Calculated properties

fluorinated α-Al2O3(0001), θ(F) = 10.2 nm⁻², reaction Al* + 3 F* + H(Me2amd)(g) → Al vacancy + AlF2(Me2amd)(g) + HF(g) (Me2amd = N,N'-dimethylacetamidinate) at a top Al atom (originally bonded to 3 F and 3 O), rebuilt surface, 1.37 nm² simulation cell
functional: r2SCAN+rVV10
remark: this method missed its lab check on which materials etch; the starting site has a lower form; the surface has many rebuilt forms, and lower ones may exist
energy of the overall reaction per atom removed: 4.31 eV

SnF4(001), reaction Sn* + 4 F* + 4 Hacac(g) → Sn vacancy + Sn(acac)4(g) + 4 HF(g) at a top Sn atom (originally bonded to 6 F), surface unit cell of 1.65 nm²
functional: rev-vdW-DF2//r2SCAN+rVV10
remark: r2SCAN+rVV10 missed its lab check on which materials etch
energy of the overall reaction per atom removed: 3.87 eV

bulk solid GaF3 in R-3c, etch reaction GaF3(s) + 3 HI(g) → GaI3(g) + 3 HF(g)
functional: RPBE//r2SCAN+rVV10
remark: only r2SCAN+rVV10 has a lab check's verdict
energy of the overall reaction per atom removed: -0.55 eV

fluorinated monoclinic HfO2(-111), with 18.3 F per nm², reaction Hf* + 4 F* + SiBr4(g) → Hf vacancy + HfF3Br(g) + SiFBr3(g) at a top Hf atom (originally bonded to already come out onto the surface, 6.3 Å from its site, and has 6 F), in a rebuilt form of the surface, 1.31 nm² cell
functional: HSE06-D3(BJ)//r2SCAN+rVV10
remark: r2SCAN+rVV10 missed its lab check on which materials etch; the surface has many rebuilt forms, and lower ones may exist; the surface is metastable, as it has a lower form
energy of the overall reaction per atom removed: 2.34 eV

HfF4(100), reaction Hf* + 4 F* + TMEDA(g) → Hf vacancy + HfF4(TMEDA)(g) (TMEDA = tetramethylethylenediamine) at a top Hf atom (originally bonded to 6 F), surface unit cell of 1.52 nm²
functional: rev-vdW-DF2//r2SCAN+rVV10
remark: not checked against measurements
energy of the overall reaction per atom removed: 0.84 eV

HfF4(100) with an extra HfF4 formula unit, reaction Hf* + 4 F* + 2 NH3(g) → HfF4(NH3)2(g) at the added Hf atom (originally bonded to 6 F), surface unit cell of 1.52 nm²
functional: HSE06-D3(BJ)//r2SCAN+rVV10
remark: not checked against measurements
energy of the overall reaction per atom removed: -0.21 eV

β-ZrF4(100) slab, reaction Zr* + 4 F* + Zn(C2H5)2(g) → Zr vacancy + ZrF3(C2H5)(g) + ZnF(C2H5)(g) at a top Zr atom (originally bonded to 6 F), surface unit cell of 1.54 nm²
functional: RPBE//r2SCAN+rVV10
remark: r2SCAN+rVV10 missed its lab check on which materials etch
energy of the overall reaction per atom removed: 1.79 eV

MgF2(110), reaction Mg* + 2 F* + CH4(g) → Mg vacancy + MgF(CH3)(g) + HF(g) at a top Mg atom (originally bonded to 5 F), surface unit cell of 1.58 nm²
functional: r2SCAN+rVV10
remark: this method missed its lab check on which materials etch
energy of the overall reaction per atom removed: 8.26 eV

bulk solid LaF3 in P-3c1, etch reaction LaF3(s) + 2 CH3COOH(g) → LaF(CH3COO)2(g) + 2 HF(g)
functional: HSE06-D3(BJ)//r2SCAN+rVV10
remark: only r2SCAN+rVV10 has a lab check's verdict
energy of the overall reaction per atom removed: 4.03 eV

five-coordinate site of α-AlF3(01-12), reaction Al* + 3 F* + Hacac(g) → Al vacancy + AlF2(acac)(g) + HF(g) at a top Al atom (originally bonded to 5 F), surface unit cell of 1.92 nm²
functional: RPBE//r2SCAN+rVV10
remark: r2SCAN+rVV10 missed its lab check on which materials etch
energy of the overall reaction per atom removed: 2.35 eV

amorphous AlOF (a-AlOF), reaction Al* + 3 F* + 3 C2H6(g) → Al vacancy + Al(C2H5)3(g) + 3 HF(g) at a top Al atom (originally bonded to 4 F and 2 O), rebuilt surface, 1.39 nm² simulation cell
functional: RPBE//r2SCAN+rVV10
remark: r2SCAN+rVV10 missed its lab check on which materials etch; one site of one small amorphous model
energy of the overall reaction per atom removed: 9.04 eV

InF3(01-12), reaction In* + 3 F* + 3 H2(g) → In vacancy + InH3(g) + 3 HF(g) at a top In atom (originally bonded to 6 F), surface unit cell of 1.17 nm²
functional: ωB97M-V//r2SCAN+rVV10
remark: r2SCAN+rVV10 missed its lab check on which materials etch
energy of the overall reaction per atom removed: 5.86 eV

bulk solid MgCl2 in R-3m, etch reaction MgCl2(s) + CH4(g) → MgCl(CH3)(g) + HCl(g)
functional: RPBE//r2SCAN+rVV10
remark: only r2SCAN+rVV10 has a lab check's verdict
energy of the overall reaction per atom removed: 3.62 eV

ScF3(100) at its sixfold site, reaction Sc* + 3 F* + 2 Sn(acac)2(g) → Sc vacancy + ScF(acac)2(g) + 2 SnF(acac)(g) at a top Sc atom (originally bonded to 6 F), 1.62 nm² cell
functional: rev-vdW-DF2//r2SCAN+rVV10
remark: r2SCAN+rVV10 missed its lab check on which materials etch; includes a rearrangement of the surface; the vacancy's form may be peculiar to r2SCAN+rVV10
energy of the overall reaction per atom removed: 2.83 eV

(100) face of ZnCl2 in the δ phase, reaction Zn* + 2 Cl* + 2 C2H6(g) → Zn vacancy + Zn(C2H5)2(g) + 2 HCl(g) at a top Zn atom (originally bonded to 4 Cl), surface unit cell of 1.82 nm²
functional: r2SCAN+rVV10
remark: this method missed its lab check on which materials etch
energy of the overall reaction per atom removed: 5.93 eV

fluorinated (10-10)-oriented wurtzite ZnO, fluorine areal density 11.9×10¹⁴ cm⁻², reaction Zn* + 2 F* + pyridine(g) → Zn vacancy + ZnF2(py)(g) (py = pyridine) at a top Zn atom (originally bonded to 4 F and 1 O), surface unit cell of 1.34 nm²
functional: HSE06-D3(BJ)//r2SCAN+rVV10
remark: not checked against measurements; the surface is metastable, as it has a lower form
energy of the overall reaction per atom removed: 1.46 eV

fluorinated bixbyite In2O3(111), with 3.4 F per nm², reaction In* + 3 F* + 3 CH3OH(g) → In vacancy + In(OCH3)3(g) + 3 HF(g) at a top In atom (originally bonded to 3 O and 3 F), 1.78 nm² cell
functional: HSE06-D3(BJ)//r2SCAN+rVV10
remark: r2SCAN+rVV10 missed its lab check on which materials etch
energy of the overall reaction per atom removed: 7.17 eV

fluorinated β-Ga2O3(010), with 11.6 F per nm², reaction Ga* + 3 F* + 3 SiH4(g) → Ga vacancy + GaH3(g) + 3 SiH3F(g) at a top Ga atom (originally bonded to 3 F and 2 O), 1.37 nm² cell
functional: RPBE//r2SCAN+rVV10
remark: r2SCAN+rVV10 missed its lab check on which materials etch; the surface is metastable, as it has a lower form
energy of the overall reaction per atom removed: 0.94 eV

bulk solid LaCl3 in P63/m, etch reaction LaCl3(s) + CH4(g) → LaCl2(CH3)(g) + HCl(g)
functional: RPBE//r2SCAN+rVV10
remark: only r2SCAN+rVV10 has a lab check's verdict
energy of the overall reaction per atom removed: 4.15 eV

bulk solid NiCl2 in R-3m, etch reaction NiCl2(s) + H2O(g) → NiCl(OH)(g) + HCl(g)
functional: RPBE//r2SCAN+rVV10
remark: only r2SCAN+rVV10 has a lab check's verdict
energy of the overall reaction per atom removed: 1.63 eV

MnCl2(10-14), reaction Mn* + 2 Cl* + CO(g) → Mn vacancy + MnCl2(CO)(g) at a top Mn atom (originally bonded to 5 Cl), 1.58 nm² cell
functional: HSE06-D3(BJ)//r2SCAN+rVV10
remark: not checked against measurements
energy of the overall reaction per atom removed: 2.67 eV